- ordered InTe0.25Se0.5S0.25 [P3m1]: PBEsol+D3(BJ) (remark: doubtful: it includes the strain energy of another functional's geometry) ΔHf -0.4 eV atom⁻¹
- ordered PbZr0.5Ti0.5O3 [P4/mmm]: WC (remark: doubtful: it includes the strain energy of another functional's geometry) ΔHf -2.6 eV atom⁻¹
- K2Ca2AsBi [P4mm]: LAK ΔHf -0.8 eV atom⁻¹
- NiPt7GeSi7 [Pm]: PET-OMat-S (machine-learned potential) ΔHf -0.6 eV atom⁻¹
- ordered KTa0.5Nb0.5O3 [C2]: r²SCAN+rVV10 ΔHf -2.8 eV atom⁻¹
- SnFeRu2 [Fm-3m]: PBEsol ΔHf 0.0 eV atom⁻¹
- Ta2ZrC2Si [P-3m1]: MACE-MPA-0 (machine-learned potential) ΔHf -0.6 eV atom⁻¹
- Mo2TiWSe8 [Pm]: PET-MAD-S 1.6 (machine-learned potential) (remark: doubtful: it includes the strain energy of another functional's geometry) ΔHf -0.7 eV atom⁻¹
- AlGaBN3 [P3m1]: LDA ΔHf -1.1 eV atom⁻¹
- K3BiCl6 [Fm-3m]: PBEsol ΔHf -1.6 eV atom⁻¹
- ordered WSn0.5Ge0.5O4 [Cmm2]: TPSS (remark: doubtful: it includes the strain energy of another functional's geometry) ΔHf -1.7 eV atom⁻¹
- ordered Sc0.5In0.5N [P4/mmm]: PBE ΔHf -0.9 eV atom⁻¹
- Mg7Li [P-6m2]: PBEsol ΔHf 0.0 eV atom⁻¹
- NaSbN2 [R-3m]: PET-OMat-S (machine-learned potential) ΔHf 0.1 eV atom⁻¹
- CoNi2Pd2 [R3m]: PET-OMat-S (machine-learned potential) ΔHf 0.1 eV atom⁻¹
- NbTi2N3 [P-3m1]: rSCAN (remark: doubtful: it includes the strain energy of another functional's geometry) ΔHf -1.7 eV atom⁻¹
- InMo4Se8 [F-43m]: PBEsol ΔHf -0.6 eV atom⁻¹
- ordered In0.6Al0.4N [R3m]: r2SCAN ΔHf -0.6 eV atom⁻¹
- WSiC2 [P63mc]: PBE ΔHf 0.3 eV atom⁻¹
- ordered Mg0.5Cd0.5HfO3 [Pmn21]: PBEsol ΔHf -2.9 eV atom⁻¹
- Ga2InN3 [C222]: PET-OMat-S (machine-learned potential) ΔHf -0.3 eV atom⁻¹
- ordered Sn0.5Si0.5O2 [C2]: PBE (remark: doubtful: it includes the strain energy of another functional's geometry) ΔHf -2.0 eV atom⁻¹
- MgZn2S2Te [Imm2]: PBE ΔHf -0.8 eV atom⁻¹
- GaHg2AgO4 [P2/m]: PBEsol ΔHf -0.7 eV atom⁻¹
- monoclinic InGaO3 [C2/m]: MACE-MPA-0 (machine-learned potential) ΔHf -1.8 eV atom⁻¹
- InBPSb [P3m1]: LDA ΔHf 0.1 eV atom⁻¹
- MoP2 (molybdenum diphosphide) [C2/m]: r2SCAN (remark: doubtful: it includes the strain energy of another functional's geometry) ΔHf -0.5 eV atom⁻¹
- ordered In0.5Ga0.5N [P3m1]: MACE-MPA-0 (machine-learned potential) ΔHf -0.2 eV atom⁻¹
- In4NPAs2 [Cm]: PBE+D3(BJ) (remark: doubtful: it includes the strain energy of another functional's geometry) ΔHf 0.0 eV atom⁻¹
- AuSbPCl [P3m1]: PBE+D3(BJ) ΔHf 0.0 eV atom⁻¹
- Nb3Ti3C2N4 [P3m1]: MACE-MPA-0 (machine-learned potential) ΔHf -1.2 eV atom⁻¹
- PbSrHf2O6 [Fm-3m]: SevenNet-0 (machine-learned potential) ΔHf -3.0 eV atom⁻¹